tetragonal Hf3Ge2 (space group P4/mbm), Pt_Ge center, site fraction 1/12 / optB88-vdW (remark: doubtful: it includes the strain energy of another functional's geometry) / substitutional energy: -0.4 eV
tetragonal Ba2IrO4 (space group I4/mmm), Fe_Ir center, site fraction 1/5 / PBEsol (remark: doubtful) / substitutional energy: -2.3 eV
tetragonal SrIn6Ga2 (space group P4/mmm), Pb_Ga center, site fraction 1/8 / PBEsol / substitutional energy: 0.5 eV
rhombohedral In7As4Sb3 (space group R3), Si_As center (site 2 of 2), site fraction 1/8 / PBEsol / substitutional energy: 1.3 eV
rhombohedral ordered Rb0.5K0.5PbI3 (space group R3), Te_I center (site 1 of 2), site fraction 1/18 / r2SCAN / substitutional energy: 2.1 eV
hexagonal HfCu2Al (space group P63/mmc), Sn_Al center, site fraction 1/8 / PET-MAD-S 1.6 (machine-learned potential) / substitutional energy: 0.5 eV
tetragonal Ti2Ni2Al (space group P4/mbm), Ag_Ni center, site fraction 1/12 / HSE06 (remark: doubtful: it includes the strain energy of another functional's geometry) / substitutional energy: 1.5 eV
stibioclaudetite (SbAsO3), Pb_Sb center, site fraction 1/8 / LDA (remark: doubtful: it includes the strain energy of another functional's geometry) / substitutional energy: 1.1 eV
tetragonal VRh2Ga (space group P4/mmm), Au_Rh center, site fraction 1/16 / r2SCAN / substitutional energy: 1.1 eV
Ga6NP2As3 (space group Pm), Zn substituting for Ga (site 6 of 6), 1 in 12 / PBEsol / substitutional energy: 0.7 eV
rhombohedral Mg3ZrCu4 (space group R-3m), Ti_Zr center, site fraction 1/4 / HSE06 (remark: doubtful: it includes the strain energy of another functional's geometry) / substitutional energy: 0.4 eV
V5S8 (space group C2/m), Mn substituting for V (site 3 of 3), 1 in 10 / HSE06 (remark: doubtful: it includes the strain energy of another functional's geometry) / substitutional energy: -0.7 eV